Simulation summary

Q: What does rev-vdW-DF2 give for the reaction Al(CH3)Cl2* → AlCl2* + CH3* on Al-terminated NiAl(100)?
A: The TS Al···C distance (bond cleavage) is 2.49 Å, the absolute value of the transition-state imaginary frequency, frozen slab is 50 1/cm, the Bader charge on the adsorbate in the transition state (net) is -1.44 e and the zero-point energy correction to the forward activation energy is -0.03 eV.